1. C interstitial near the interface of SiO2 on both c-plane faces of 4H-SiC (model no. 3), interface 1 of 4H-SiC(0001) (Si face) with SiO2, 1.5 Å into the 4H-SiC, 2 C + 1 Si neighbours bonded for q = +2, 1 C + 3 Si for q = -2: HISS (remark: one site in one model; shallow levels aren't counted; the defect moves or rebonds away from this site; its depth differs with its charge) stable charge state at the VBM of 4H-SiC 2 e, q at EF = E_CBM (4H-SiC) -2 e